Calculated properties

r2SCAN predicts that Y3Mg3PtCuGa in P-6 has a mean Bader charge (Y) of 1.57 e, a mean Bader charge (Mg) of 1.32 e, a mean Bader charge (Pt) of -3.11 e, a mean Bader charge (Cu) of -3.09 e and a mean Bader charge (Ga) of -2.47 e. r2SCAN+rVV10 predicts that C17H17ClN2O in P-1 has a mean Bader charge (C) of 0.17 e, a mean Bader charge (H) of 0.07 e, a mean Bader charge (O) of -1.26 e, a mean Bader charge (N) of -1.26 e and a mean Bader charge (Cl) of -0.25 e. r2SCAN predicts that Ca3Cu3Zn in C2/m, #12 has a mean Bader charge (Ca) of 1.31 e, a mean Bader charge (Cu) of -1.14 e and a mean Bader charge (Zn) of -0.51 e. r2SCAN gives BaSr2GaO4F in I4/mcm, #140 a mean Bader charge (Ba) of 1.59 e, a mean Bader charge (Sr) of 1.60 e, a mean Bader charge (Ga) of 1.79 e, a mean Bader charge (O) of -1.43 e and a mean Bader charge (F) of -0.87 e. r2SCAN predicts that CaNiAs in P63/mmc has a mean Bader charge (Ca) of 1.42 e, a mean Bader charge (Ni) of -0.34 e and a mean Bader charge (As) of -1.08 e. r2SCAN predicts that Er3Pd8Sb4 in Fm-3m, #225 has a mean Bader charge (Er) of 1.69 e, a mean Bader charge (Pd) of -0.55 e and a mean Bader charge (Sb) of -0.16 e. r2SCAN gives SrPtAl in Pnma, #62 a mean Bader charge (Sr) of 1.34 e, a mean Bader charge (Pt) of -2.63 e and a mean Bader charge (Al) of 1.29 e. r2SCAN gives Mn5Rh6Zn in Immm a mean Bader charge (Mn) of 0.83 e, a mean Bader charge (Rh) of -0.76 e and a mean Bader charge (Zn) of 0.39 e. r2SCAN gives Sr3Pt3Si in C2/m, #12 a mean Bader charge (Sr) of 1.36 e, a mean Bader charge (Pt) of -1.63 e and a mean Bader charge (Si) of 0.83 e. r2SCAN gives Er3Ni13B2 in P6/mmm, #191 a mean Bader charge (Er) of 1.64 e, a mean Bader charge (Ni) of -0.33 e and a mean Bader charge (B) of -0.33 e. r2SCAN predicts that La2Rh4PdAs3 in P-4m2, #115 has a mean Bader charge (La) of 1.60 e, a mean Bader charge (Rh) of -0.47 e, a mean Bader charge (Pd) of -0.34 e and a mean Bader charge (As) of -0.32 e. r2SCAN+rVV10 predicts that C22H18CdN8O8 in P-1, #2 has a mean Bader charge (Cd) of 1.33 e, a mean Bader charge (C) of 0.37 e, a mean Bader charge (O) of -0.74 e, a mean Bader charge (N) of -0.78 e and a mean Bader charge (H) of 0.15 e. r2SCAN gives Ag5Zn2Ga12 in C2/m, #12 a mean Bader charge (Ag) of -0.39 e, a mean Bader charge (Zn) of 0.16 e and a mean Bader charge (Ga) of 0.14 e. r2SCAN gives Na2C3O2 in C2/c a mean Bader charge (Na) of 0.89 e, a mean Bader charge (C) of 0.29 e and a mean Bader charge (O) of -1.32 e. r2SCAN gives Ta5Mn in P4/mmm, #123 a mean Bader charge (Ta) of 0.13 e and a mean Bader charge (Mn) of -0.67 e. r2SCAN+rVV10 predicts that AgInSnBr6 in P4_2nm, #102 has a mean Bader charge (Ag) of 0.56 e, a mean Bader charge (In) of 1.51 e, a mean Bader charge (Sn) of 1.22 e and a mean Bader charge (Br) of -0.55 e.